At the r²SCAN+rVV10 level, SbI3 adsorbed on the α-cristobalite SiO2 (101) surface (4.9 single silanols nm⁻²) (adsorbed as the whole molecule, 0.61 per square nanometre) shows a shortest hydrogen bond donated by surface O-H groups, H···I distance of 2.71 angstrom and a maximum change in I–Sb bond length upon adsorption of 0.065 angstrom.

According to r²SCAN+rVV10, HBr adsorbed on the hydroxylated α-Al2O3 (0001) surface (15.3 bridging OH nm⁻²) (adsorbed as the whole molecule, 0.73 per square nanometre) (remark: at best metastable, as a reacted form is lower in r2SCAN+rVV10) has a d_min(H···O) for Br-H···O hydrogen bonds donated by the adsorbate of 1.64 angstrom and a maximum change in Br–H bond length upon adsorption of 0.077 angstrom.

According to r²SCAN+rVV10, Si(OEt)4 adsorbed on amorphous Si3N4 with 4.3 NH2 and 4.3 NH per nm² (adsorbed as the whole molecule, 0.86 per square nanometre) (remark: one small patch, and a learned potential made the glass; the surface is metastable, as it has a lower form) has a shortest hydrogen bond donated by surface N-H groups, H···O distance of 2.09 angstrom and a maximum change in C–O bond length upon adsorption of 0.016 angstrom.

At the r²SCAN+rVV10 level, HfCp2Cl2 adsorbed on hydroxylated anatase TiO2(001), with 4.7 terminal OH per nm² (adsorbed as the whole molecule, 0.78 per square nanometre) (remark: the real surface's reconstruction is left out) shows a shortest hydrogen bond donated by surface O-H groups, H···Cl distance of 2.11 angstrom, a maximum change in Hf–Cl bond length upon adsorption of 0.077 angstrom, a maximum change in Hf–C bond length upon adsorption of -0.067 angstrom and a largest Δr(C–C) upon adsorption of 0.015 angstrom.

According to r²SCAN+rVV10, 1,2,4-triazole adsorbed on TiN(111), with a full layer of O in the places of the next N, and H on one O in three (adsorbed as the whole molecule, 1.08 per square nanometre) (remark: an idealized termination) has a shortest hydrogen bond donated by surface O-H groups, H···N distance of 1.60 angstrom, a maximum change in N–H bond length upon adsorption of 0.033 angstrom, a maximum change in C–N bond length upon adsorption of -0.010 angstrom and a largest Δr(N–N) upon adsorption of -0.002 angstrom.

At the r²SCAN+rVV10 level, HF on Si(100)-(2×1) with each dimer atom capped by a single Cl (adsorbed as the whole molecule, 0.85 per square nanometre) shows a d_min(H···Cl) for F-H···Cl hydrogen bonds donated by the adsorbate of 2.14 angstrom and a maximum change in F–H bond length upon adsorption of 0.019 angstrom.

According to r²SCAN+rVV10, SiMe3(NMe2) adsorbed on hydroxylated wurtzite ZnO(10-10), with 3.0 terminal OH, 3.0 bridging OH and 3.0 H2O per nm² (adsorbed as the whole molecule, 0.75 per square nanometre) has a shortest hydrogen bond donated by surface O-H groups, H···N distance of 1.82 angstrom, a maximum change in Si–N bond length upon adsorption of 0.021 angstrom and a maximum change in C–N bond length upon adsorption of 0.010 angstrom.

At the r²SCAN+rVV10 level, Mo(NMe2)4 adsorbed on amorphous Si2N2O with 1.7 NH2, 3.4 OH and 3.4 NH per nm² (coverage 0.85 per nm², intact) (remark: one small patch, and a learned potential made the glass; the surface is metastable, as it has a lower form) shows a shortest hydrogen bond donated by surface O-H groups, H···N distance of 1.87 angstrom, a maximum change in Mo–N bond length upon adsorption of 0.027 angstrom and a maximum change in C–N bond length upon adsorption of 0.010 angstrom.

According to r²SCAN+rVV10, adsorbed O2 on θ-phase TaN(0001) with every next-layer N site taken by NH (adsorbed as the whole molecule, 1.12 per square nanometre) (remark: the program warned about an electronic state; an idealized termination) has a shortest hydrogen bond donated by surface N-H groups, H···O distance of 2.12 angstrom and a largest Δr(O–O) upon adsorption of 0.036 angstrom.

At the r²SCAN+rVV10 level, H2S on the fully Si–OH terminated 4H-SiC(0001) surface (adsorbed as the whole molecule, 1.02 per square nanometre) (remark: an idealized termination) shows a d_min(H···O) for S-H···O hydrogen bonds donated by the adsorbate of 2.18 angstrom and a maximum change in S–H bond length upon adsorption of 0.006 angstrom.

At the r²SCAN+rVV10 level, acetic acid adsorbed on GaN(0001), with NH2 on three in four of the top Ga atoms and NH3 on the rest (adsorbed as the whole molecule, 0.95 per square nanometre) (remark: the slab has an unscreened polarization field; at best metastable, as a reacted form is lower in r2SCAN+rVV10) shows a d_min(H···N) for O-H···N hydrogen bonds donated by the adsorbate of 1.68 angstrom, a maximum change in O–H bond length upon adsorption of 0.057 angstrom, a maximum change in C–O bond length upon adsorption of -0.030 angstrom and a largest Δr(C–C) upon adsorption of 0.003 angstrom.